Calculated properties

At the GGA-PBE level, FeCo2 (#164) shows a magnetic moment of 1.95 Bohr magnetons per atom.

At the GGA-PBE level, FeCoB (010) (#57) (10.1 Å thick film) shows a magnetic moment of 1.07 Bohr magnetons per atom.